{"compound": "gaseous PtI2", "system": "name: platinum diiodide", "method": "ωB97M-V//ωB97X-D3(BJ)", "Pt 5d contribution to the orbital occupied by the extra electron at the optimized anion geometry [%]": 61, "I 5p contribution to the orbital occupied by the extra electron at the optimized anion geometry [%]": 38, "excess-electron orbital RMS radius (optimised anion) [Å]": 2.1}
{"compound": "gaseous PtHMe3", "system": "name: hydridotrimethylplatinum", "method": "ωB97M-V//ωB97X-D3(BJ)", "Pt 5d contribution to the orbital occupied by the extra electron at the optimized anion geometry [%]": 41, "C 2p contribution to the orbital occupied by the extra electron at the optimized anion geometry [%]": 26, "H 1s contribution to the orbital occupied by the extra electron at the optimized anion geometry [%]": 24, "contribution from outside the free atoms' occupied shells to the extra electron's orbital in the optimised anion [%]": 5, "excess-electron orbital RMS radius (optimised anion) [Å]": 1.8}